DFT results

With r²SCAN+rVV10, we obtain for orthorhombic BaSrMgP2 (Cmc2_1) (T = 300 K) a frequency below which heat is carried in 100 nm grains (50%) of 55 cm-1 and a frequency below which heat is carried in 100 nm grains (90%) of 196 cm-1.
With r2SCAN, we obtain for YAuGeS3 (Pnma) (at 300 K) a frequency below which heat is carried in 100 nm grains (50%) of 56 cm-1 and a frequency below which heat is carried in 100 nm grains (90%) of 226 cm-1.
With r2SCAN, we obtain for Li2PdP2O7 (Imma) (at 300 K) a frequency below which heat is carried in 100 nm grains (50%) of 65 cm-1 and a frequency below which heat is carried in 100 nm grains (90%) of 224 cm-1.
Calculations on rhombohedral CaAl2As2 (R-3m) (T = 600 K) with r2SCAN yield a frequency below which heat is carried in 100 nm grains (50%) of 95 cm-1 and a frequency below which heat is carried in 100 nm grains (90%) of 151 cm-1.